First-principles data

1. InGaZnO4 (amorphous), O atom (bonded to 1 In and 3 Zn at 1.98 to 2.15 Å), defect-free, quenched sample 8: LAK on r²SCAN geometries (remark: such values missed their lab check; a learned potential made the glass) ¹⁷O C_Q -2.40 MHz